Simulation summary

crystal & space group & system & functional & result \\
\hline
CuInSiSe4 & I-4 & - & HSE06 & p-type Fermi surface complexity factor calculated with the HSE06 hybrid functional 0.7; HSE06 hole effective mass along the lightest direction 0.63 mₑ; largest eigenvalue of the HSE06 hole effective mass tensor 0.99 mₑ; minimum same-k energy spacing between the topmost valence band and the next near the valence band maximum in HSE06 0.12 eV; assured hole complexity factor calculated with the HSE06 hybrid functional 0.7; assured m*_DOS,h (HSE06) 0.56 mₑ \\
Sr2PdO3 & C2/c & temperature: 300 & r2SCAN & phonon thermal conductivity κph in the direction where it is highest, from the Boltzmann equation with r2SCAN at 300 K 2.30 W/m-K; κL (avg., isotopically pure, 300 K, r2SCAN-BTE) 2.09 W/m-K; four-phonon contribution to the total scattering rate of heat-carrying phonons at 300 K (BTE, r2SCAN) 26.3 %; Λ50 at 300 K (phonon BTE, r2SCAN) 3.9 nm; κL along a at 300 K (BTE, r2SCAN) 2.08 W/m-K; lattice thermal conductivity along the b axis at 300 K (BTE, r2SCAN) 1.84 W/m-K \\
Rb4CuSi2O7 & P-1 & - & r²SCAN+U & modulus of rigidity 17 GPa; Young's modulus 45 GPa \\
Ba4Zn3Ga5 & P-6m2 & (11-21) slab & r2SCAN & surface energy 0.70 J m-2 \\